Calculated properties

bare a-Al₂O₃, reaction Al* + 3 Hacnac(g) → Al vacancy holding 3 H + Al(acnac)3(g) (acnac = 4-iminopent-2-en-2-olate) at a top Al atom (originally bonded to 3 O), periodic surface cell, 1.11 nm² in area by RPBE//r²SCAN+rVV10 (remark: r2SCAN+rVV10 missed its lab check on which materials etch; one patch of a glass that a learned potential made) => overall reaction energy per atom removed -1.85 eV
a-HfO₂ surface, F surface density 6.7 nm⁻², reaction Hf* + 4 F* + 2 H2(g) → Hf vacancy + HfH2F2(g) + 2 HF(g) at a top Hf atom (originally bonded to 5 F and 1 O), periodic surface cell, 1.19 nm² in area by RPBE//r²SCAN+rVV10 (remark: r2SCAN+rVV10 missed its lab check on which materials etch; one patch of a glass that a learned potential made; the surface is metastable, as it has a lower form) => overall reaction energy per atom removed 5.68 eV
α-AlF₃(01-12), 5c site, reaction Al* + 3 F* + 2 Hhfac(g) → Al vacancy + AlF(hfac)2(g) + 2 HF(g) at a top Al atom (originally bonded to 5 F), periodic surface cell, 1.92 nm² in area by ωB97M-V//r²SCAN+rVV10 (remark: r2SCAN+rVV10 missed its lab check on which materials etch) => overall reaction energy per atom removed 4.38 eV
amorphous HfF4, reaction Hf* + 4 F* + 4 SiBr4(g) → Hf vacancy + HfBr4(g) + 4 SiFBr3(g) at a top Hf atom (originally bonded to 6 F), 1.39 nm² cell by HSE06-D3(BJ)//r²SCAN+rVV10 (remark: r2SCAN+rVV10 missed its lab check on which materials etch; one site of one small amorphous model) => overall reaction energy per atom removed 1.52 eV